Simulation summary

According to RPBE//rev-vdW-DF2, CHCCHCH(C)O/Mo(111) (remark: the same calculation in rev-vdW-DF2 missed its lab check; some starts fell apart, so it may be short-lived) has a formation energy w.r.t. CH₄(g) + H₂O(g) + H₂(g) of 6.27 eV.
According to RPBE//rev-vdW-DF2, Ru(acac) adsorbed on Ru(0001) (acac: acetylacetonate) (remark: the same calculation in rev-vdW-DF2 missed its lab check) has a formation energy taking Ru(s), CH₄(g), H₂O(g) and H₂(g) as the reference states of 6.80 eV.
According to DFT-HSE06, the O₂ interstitial in amorphous InGaZnO₄ with a low mass density of 5.24 g cm⁻³ (at a site beside a void where it rests at charge 0 as a triplet O2 molecule, with O bonded to no metal, and O bonded to no metal, Fermi level at the conduction band minimum, against O2 gas) (remark: a learned potential made the glass; not checked against measurements, and a related check on crystals missed; without dispersion; one site in one model) has a charged-state formation energy (q = 0) of 0.06 eV.